crystal & system & functional & remark & barrier for a neighbouring Cu atom to hop in [eV] \\
\hline
amorphous Cu50Zr50 with an Cu vacancy & sample mean, one value per site & r2SCAN & not checked against measurements; a learned potential made the glass; sites were chosen for an easy hop of the host's atom & 0.85 \\